| Formula | Space group | System | Functional | Electronic density of states near the Fermi level (within about 0.2 eV) [states/eV per atom] | Largest local magnetic moment (spin contribution) [Bohr magnetons] |
|---|---|---|---|---|---|
| Ga4Cr2Sc | I4/mmm | (101)-oriented surface, t_film = 3.9 Å | DFT-PBEsol | 0.917 | 0.000 |